Simulation summary

crystal & case & method & remark & result \\
\hline
deprotonation of [Ti(C$_{6}$H$_{4}$O$_{2}$)(OH)$_{2}$(H$_{2}$O)$_{2}$] to [Ti(C$_{6}$H$_{4}$O$_{2}$)(OH)$_{3}$(H$_{2}$O)]⁻ and H⁺ in aqueous solution & ligand, in any protonation state: catecholate & r2SCAN-D4/SMD//B3LYP-D4 with no outer waters and a literature proton hydration energy & the same calculation in ωB97M-V/SMD missed its lab check; the method's mean absolute error on like measurements is 4.0 log units & pK_a at 25 °C 4.4 \\
p(2×1)-O/Mo(110) (0.5 ML, threefold hollow) & C atom (in CH3; bonded to 3 H, and to 3 Mo of the surface) of reacted GaMe3 (split into C2H6Ga (on O) and CH3 (on Mo)), adsorbed at a surface density of 0.89 × 10¹⁴ per cm² & PBEsol ΔSCF on r2SCAN+rVV10 geometries & its lab check passed, but had no case like this; other products may be lower & binding energy of the C 1s photoemission line (zero at the Fermi level, calibrated using one measured line) 283.91 eV \\